DFT results

DD-r2SCAN run on monoclinic hafnium oxide (space group No. 14), Os(Hf) defect, net spin 1 μB at charge -3 and 0 μB at charge -4, in a metastable form at charge -3 (remark: one charge is never the lowest (negative U); such values missed their lab check) finished: E(q = -3, R_eq of q = -4) − E(q = -3, R_eq of q = -3) = 0.98 eV, S_HR in charge state -3, from the geometry of charge state -4 = 25, effective phonon energy ħΩ in charge state -3, along the -3/-4 configuration coordinate = 32 meV, E(q = -4, R_eq of q = -3) − E(q = -4, R_eq of q = -4) = 0.98 eV, S_HR in charge state -4, from the geometry of charge state -3 = 24, effective phonon energy ħΩ in charge state -4, along the -3/-4 configuration coordinate = 34 meV